Simulation summary

- chalcocyanite (copper sulphate), (011)-oriented surface, outermost layer a half layer of CuO₂, subsurface O, from the bulk band edges: r2SCAN ionization energy 7.64 eV
- Hf₂N₂O (P1, triclinic), iron substitutional on hafnium (Fe_Hf), site at 0.53 0.76 0.72, multiplicity 1, Wyckoff letter a: r2SCAN with HSE06 band edges (remark: further charges may be stable) zero phonon line (hole capture at charge -2) 2.09 eV, relaxation energy (hole capture at charge -2) 0.70 eV, mean phonon energy (hole capture at charge -2) 54 meV, lower bound on the Huang Rhys factor (hole capture at charge -2) 13.1, classical barrier to nonradiative capture (hole capture at charge -2) 0.68 eV, emission peak if radiative (hole capture at charge -2) 1.39 eV
- CuGaTeSe (Cc), N on Se's site: HSE06 transition level above valence band (0/-1) 0.04 eV, transition level below conduction band (0/-1) 1.32 eV
- Ba₃S₄SnTe (Cmcm, orthorhombic), missing sulfur atom (v_S), 8g (0.23, 0.23, 0.25): HSE06 (remark: further charges may be stable) transition level above valence band (+2/0) 0.85 eV, transition level below conduction band (+2/0) 1.91 eV
- caesium hexafluorocobaltate(IV) (Fm3̄m, cubic), (331)-oriented surface, outermost layer 2 F, subsurface Cs, from the bulk band edges: r2SCAN+U electron affinity 5.73 eV
- CaF2 (Fm-3m), vacancy of Ca next to interstitial F: HSE06 (remark: v_Ca–F_i(-3) may not be converged) binding energy (positive if they attract) (v_Ca(-2) + F_i(-1) → v_Ca–F_i(-3)) -0.78 eV
- AlCrTaO6 (P42nm), (110) surface, ending in 3 O over Al2Cr2Ta2O6, from the bulk band edges: r2SCAN electron affinity 6.45 eV
- AsCa₃Cl₃ (Pm3̄m, cubic), oxygen substitutional on chlorine (O_Cl): r2SCAN+rVV10 with HSE06 band edges (remark: further charges may be stable) unpaired electrons (charge 0) 1, unpaired electrons (charge -1) 0.00